DFT results

r2SCAN+rVV10 predicts that the reaction Ga-O + H2S → Ga-SH + H-O of one molecule with one Ga-O bond in a-Ga2O3 (attack at the Ga of one GaO4 unit, 1.88 Å bond taken as typical, leaving O shared by 3 Ga at 123° and 136° to this bond) (remark: this method missed its lab check on reaction energies; a learned potential made the glass; other bonds change too; the search is unsure in glasses with a metal; the molecule falls apart with no barrier; includes a lasting rearrangement of the glass) has a net reaction energy E_rxn (reference: molecule in vacuum and empty glass matrix, negative values favorable) of 1.97 eV.
HSE06 predicts that Ce on In's site in InAl7N8 in Cm (an ordered alloy) (remark: less sure for a partly filled d or f shell; the host's gap may be too narrow; not checked against measurements) has a (0/1+) donor level above the valence band of 2.63 eV and a (0/1+) donor level below the conduction band of 1.91 eV.
HSE06 on r2SCAN geometries predicts that an O atom (bonded to 2 Ga and 1 Zn; 3.58 Å from the defect) at interstitial H (charge -1; as a hydroxyl; nearest metals Zn at 2.4 Å, Zn at 2.5 Å, Zn at 2.6 Å, Zn at 2.6 Å and Ga at 3.2 Å) in amorphous gallium zinc oxide with an atomic Ga:Zn ratio of 1:2 (remark: such values missed their lab check; a learned potential made the glass; metals trap two of the electrons, and in HSE06 such forms are almost never as stable as charge +1; includes a lasting rearrangement of the glass) has a C_Q(¹⁷O) of 4.76 MHz.
harmonic transition-state theory on RPBE//rev-vdW-DF2 gives *CH3CH2OH → *CH3CHOH + *H on Ru(0001) predosed with oxygen to 9.8 atoms nm⁻² (lateral cell area: 1.02 nm²) (remark: the barrier may be too high, as the path starts above the reactants' lowest state; any barrier to entering the layer is left out) a log10 γ (reaction probability per gas-phase collision with the surface, no blocking by the layer, 300 °C) of -13.4.
harmonic transition-state theory on r2SCAN+rVV10//rev-vdW-DF2 gives the reaction AlH(CH3)2* → Al(CH3)2* + H* on Al-terminated RuAl(100) precovered with 3.1 (Cp) per nm² (1.61 nm² cell) (remark: the same calculation in rev-vdW-DF2 missed its lab check on clean surfaces' barriers; any barrier to entering the layer is left out) a log10 γ (reaction probability per gas-phase collision with the surface, no blocking by the layer, 300 °C) of -4.4.
PBEsol on HSE06 geometries gives a defect pair of a substitutional C impurity at the O site and a substitutional C impurity at the O site in ordered Hf0.5Zr0.5O2 in Pc, No. 7 (polar orthorhombic phase, Hf and Zr in alternating (001) planes, charge state +1, S = 1/2, at the O site with 2 Hf and 2 Zr neighbours (mean 2.19 Å) and the O site with 2 Hf and 2 Zr neighbours (mean 2.19 Å), approximate C1 symmetry) (remark: this charge is never the stable one) a sum of C atomic spin populations of 0.46 electrons, a sum of Hf atomic spin populations of 0.05 electrons, a sum of O atomic spin populations of 0.21 electrons and a sum of Zr atomic spin populations of 0.28 electrons.
LAK on r2SCAN geometries predicts that R3m InGaZnO4 with 11.1% of the In atoms replaced by Re (1.4×10²¹ cm⁻³) (crystalline, separate Ga and Zn layers, periodic dopants (q = 0), undoped r2SCAN cell, w/o SOC) (remark: not checked against measurements) has an E_F − E_CBM of 1.252 eV.
r2SCAN+rVV10 gives the band of the Mo-O stretch of O bonded to two Hf and Mo (mixed with the symmetric Hf-O stretch of O bonded to two Hf and Mo; one mode per cell) at the reacting site before the step O-MoF5* + H2O → O-MoF4(OH)* + HF (earlier: MoF6 binds at O-H and loses F as HF) on hydroxylated (-111) face of monoclinic-phase HfO2 with singly coordinated OH at 2.3 nm⁻² and bridging OH at 2.3 nm⁻² (A_cell = 1.3 nm²) (remark: other bonds also changed, which the equation doesn't show) an average bond length for the stretching mode of 1.914 Å, a bond-parallel Cartesian force constant k_∥ between the two bonded atoms of 15.0 eV/Å² and a share of the assigned vibration in the band of 65 %.
HSE06-D3(BJ)//r2SCAN+rVV10 predicts that the ligand transfer F* + SiH4 → H* + SiH3F, which hands H to a top Zn atom (originally bonded to 4 F and 1 O) on fluorinated wz-ZnO(10-10), 11.9 F nm⁻² (A = 1.34 nm² per surface cell) (remark: not checked against measurements; the surface is metastable, as it has a lower form) has a pre-reaction adsorption energy, negative for a bound state of -0.34 eV, an energy of the separated products relative to the separated reactants of 0.24 eV, an energy change from the separated reactants to the products as adsorbed, desorption not included of -0.40 eV, an E_des of the gaseous product of 0.64 eV and an E_rxn for the most stable form of the surface found, isolated reactants to isolated products of -0.09 eV.
r2SCAN+rVV10 with HSE06 band edges predicts that a substitutional Ir impurity at the In site in zinc-blende indium monoantimonide in F-43m, No. 216 (remark: this method missed its lab check) has a maximum stable charge state of 1 e and a q_min (lowest stable charge state) of 0.00 e.
LC-ωPBE-D3(BJ)/SMD//B3LYP-D4 predicts that the aqueous cleavage of the Si-O bond of SiF-O at a corner of the cage Si4O6, whose other corners bear H (a cluster model of SiO2) by F⁻ (3 added explicit waters, c(etchant) = 1 mol/L, along the associative path) (remark: this method missed its lab check; the change with temperature is unreliable) has a common logarithm of the transition-state theory (TST) rate per bond per second in 1 molar etchant at 80 °C of 5.4.
r²SCAN predicts that an In atom (bonded to 5 O at 2.08 to 2.25 Å) in amorphous indium zinc oxide with an atomic In:Zn ratio of 1:1 (defect-free, melt-quenched sample 5) (remark: such values missed their lab check, which had only other elements; a learned potential made the glass) has a quadrupole coupling constant C_Q of ¹¹⁵In of -247 MHz and a quadrupolar asymmetry of 0.88.
HSE06 on r2SCAN geometries predicts that an In atom (bonded to 5 O at 2.06 to 2.24 Å) in amorphous In-Ga oxide (In:Ga = 2:1) (defect-free, quenched sample 7) (remark: such values missed their lab check, which had only other elements; a learned potential made the glass) has a quadrupole coupling constant C_Q of ¹¹⁵In of 240 MHz.
r2SCAN+rVV10 gives a C atom (bonded to H and 2 C, and to Al of the surface; one of 2 alike) of adsorbed RuCp2 (with a ligand detached from its metal) on bare AlN(10-10) (coverage 1.08 per nm²) (remark: partly dissociated, with a bond stretched by over 18%) a C–H bond length of 1.09 Å, a lower end of the C–C bond-length range of 1.41 Å, a longest C–C bond of 1.44 Å, a C–Al bond length to the surface of 2.31 Å and a height above the topmost non-hydrogen atom of the adsorbate-free surface of 2.3 Å.
r²SCAN gives vanadium (V, which isn't a vacancy) on B's site in cubic BAs in F-43m a nearest-neighbour V–B distance, charge state 0 of 2.14 Å, a magnitude of the V displacement from its lattice site for defect charge 0 of 1.95 Å, a nearest-neighbour V–B distance, charge state -1 of 2.22 Å and a magnitude of the V displacement from its lattice site for defect charge -1 of 1.88 Å.
HSE06 gives a defect pair of a substitutional La impurity at the Zr site and a substitutional N impurity at the O site in monoclinic zirconium(IV) oxide in P2_1/c, No. 14 (charge +3, spin 1/2, on the O site with 3 Zr at a mean 2.09 Å, about C1 symmetry, nucleus: Zr with 7 O at 2.04 to 2.31 Å, 3.08 Å from the atom with the most spin) a quadrupole interaction constant eQV_zz/h for zirconium-91 of -35.9 MHz, a η_EFG of 0.39, a local spin population from Voronoi analysis of 0.010 electrons, a s-projected spin magnetization within the atom's PAW sphere of 0.003 electrons, an integrated p spin density inside the atomic PAW sphere of 0.001 electrons and an integrated d spin density inside the atomic PAW sphere of 0.005 electrons.
HSE06//r2SCAN+rVV10 gives the reaction O(surface) + 2 HBr(g) → 2 Br(surface) + H2O(g) on initially bare a-Al2O3 after replacement of 5.4 O/nm² with Br (2 Br per O replaced) (A = 1.11 nm² per surface cell) (remark: not checked against measurements; a rebuilt layer, which a real surface needn't reach; one patch of a glass that a learned potential made; the slab may be too thin) a mean reaction energy between zero coverage and this coverage of -0.55 eV and a mean reaction energy between 2.7 nm⁻² and this coverage of 0.09 eV.
HSE06 gives phosphorus on the silicon site near the SiO2/Si3N4 interface (interface 2, depth 0.9 Å into a-SiO2, CN(N) = 1, CN(O) = 3) (remark: one site in one model; a metastable level; this method missed its lab check; includes rebonding) a vertical transition level relative to the a-Si3N4 valence band maximum, q = 0 → -1 of 4.23 eV, a relaxation energy after the vertical transition from charge 0 to -1 of 1.97 eV and an offset ΔQ of the potential energy minima in the configuration coordinate diagram, 0/-1 of 6.0 amu^½ Å.
PBEsol + Kubo-Greenwood gives a-Ti36Al54N10 (prepared by melt quenching, static atoms) (remark: the same calculation in r2SCAN missed its lab check on glasses; a learned potential made the glass) an electrical resistivity in the T → 0 limit of 177 μΩ-cm.
DD-r2SCAN gives Al on Si's site next to interstitial H in β-Si3N4 in P63/m (net spin 0 μB at charge 0 and 1 μB at charge -1, in a metastable form at charge 0) (remark: a lower electronic state was found; one charge is never the lowest (negative U); one vibration describes it poorly; from an extrapolated curve; such values missed their lab check) a Huang–Rhys factor in charge state -1, starting from the geometry of charge state 0 of 37.
HSE06 gives a substitutional Mg impurity at the Si site in zircon (ZrSiO4) (remark: this charge state isn't settled) a nearest-neighbour Mg–O distance, charge state +1 of 1.83 Å, a magnitude of the Mg displacement from its lattice site for defect charge +1 of 1.57 Å, a nearest-neighbour Mg–O distance, charge state -2 of 1.85 Å and a magnitude of the Mg displacement from its lattice site for defect charge -2 of 0.00 Å.
HSE06 on r2SCAN geometries gives an O atom (bonded to 2 Ga and 1 Zn; 3.44 Å from the defect) at an O vacancy (charge 0; the missing O was bonded to 2 In, 1 Ga and 1 Zn; nearest metals In at 1.8 Å, Zn at 1.9 Å, In at 2.3 Å, Zn at 3.2 Å and Ga at 3.2 Å) in amorphous In-Ga-Zn oxide (In:Ga:Zn = 1:3:2) (remark: such values missed their lab check; a learned potential made the glass; includes a lasting rearrangement of the glass; the sign means little, as η is near 1) a C_Q(¹⁷O) of -2.42 MHz.
B3LYP-D4/C-PCM with 12 explicit outer waters gives the [MoO2(C2HO4)(C2H2O4)(C2O4)]⁻ anion in water (octahedral, singlet, ligand bound by 4 carboxyl O, protonated at carboxyl O ×3; ligand, in any protonation state: oxalate) a d_av(Mo–O_carboxyl) of 2.143 Å, an average Mo–O(oxo) bond length of 1.694 Å, a n_HB donated to outer-shell waters of 3 and a n_HB accepted from outer-shell waters of 6.
HSE06 gives I adatom on free-standing monolayer 2H-MoSe2 (remark: a charge is only barely stable; such values missed their lab check) a (0/1+) donor level above the valence band of 0.02 eV, a (0/1+) donor level below the conduction band of 1.95 eV and a (+1/0) charge transition level relative to the vacuum level of -5.70 eV.